DFT results

With r2SCAN, we obtain for neutral Pd on the Sc site (Pd(Sc)) in Sc2PtPd (space group No. 225) (32-atom cell, from the pure elements) an E_f of 0.71 eV.
With PBEsol, we obtain for Bi3ScO6 (space group No. 148) an onset energy of strong light absorption (abs. coeff. 10/μm) of 2.893 eV, an optical reflectivity at a wavelength of 589 nm of 23.47 %, a refractive index at a wavelength of 589 nm of 2.880, an extinction coefficient κ (λ = 589 nm) of 0.000, a refractive index at a wavelength of 193 nm of 2.042 and an extinction coefficient κ (λ = 193 nm) of 1.879.
With revTPSS, we obtain for a sheet of W2SeTe3 (space group P21/m) (2 layers) an electron affinity of 3.60 eV.
With PBEsol, we obtain for the (1 0 0) surface of Mg2ZrRh (space group No. 139) (10.7 Å film) a N(E) within ~0.2 eV of E_F of 0.735 states/eV per atom.
Calculations on Li2AgI3 (space group Cmc21) with PBEsol yield an average nearest-neighbor distance around Li (CN = 4) of 2.739 Å.
Calculations on the (10-11) surface of SrAg2Te2 (space group No. 164) (10.6 Å film) with LDA yield an electron affinity of 3.30 eV.
Calculations on the neutral Sc vacancy (V(Sc)) (next to 4 Ga and 4 Zn) in Sc3Zn2Ga (space group No. 123) (24-atom cell, from the pure elements) with r2SCAN yield an E_f of 2.16 eV.
Calculations on IrPtSn4 (space group No. 123) with r2SCAN yield an average volume per atom of 22.0 Å3/atom.